At the DFT-PBE level, IrW4TaB2 [#140] shows a magnetic moment of 0.00 μB per atom.
At the DFT-r2SCAN level, AuEu [#63] shows a magnetic moment of 3.65 μB per atom.
According to r²SCAN+rVV10, AlCsI4 [#121] has a magnetic moment of 0.00 μB per atom.
At the DFT-r2SCAN level, K2InH6B [#14] shows a magnetic moment of 0.00 μB per atom.
According to DFT-r2SCAN, NbScMn2O6 [#146] has a magnetic moment of 0.00 μB per atom.
At the r²SCAN+rVV10 level, ZrCl2 [#156] shows a magnetic moment of 0.00 μB per atom.
At the DFT-r2SCAN level, La2Y4Se11 [Pm] shows a magnetic moment of 0.00 μB per atom.
According to DFT-r2SCAN, NaSr2Ni2N3 [I4/mmm] has a magnetic moment of 0.00 μB per atom.
At the r²SCAN+rVV10 level, Pt2CsO3 [#166] shows a magnetic moment of 0.00 μB per atom.
At the DFT-PBE level, BeAl2SeS3 [R-3m] shows a magnetic moment of 0.00 μB per atom.
According to DFT-PBE, PtCuKS3 [#63] has a magnetic moment of 0.00 μB per atom.
According to DFT-r2SCAN, hexagonal diamond Si [#194] has a magnetic moment of 0.00 μB per atom.
According to DFT-r2SCAN, AlBe4C2N [#164] has a magnetic moment of 0.00 μB per atom.
At the DFT-PBE level, Eu2SeS [#166] shows a magnetic moment of 3.49 μB per atom.
According to r²SCAN+rVV10, VMnO3 [#2] has a magnetic moment of 0.00 μB per atom.
At the DFT-r2SCAN level, YCuTe2 [R3m] shows a magnetic moment of 0.00 μB per atom.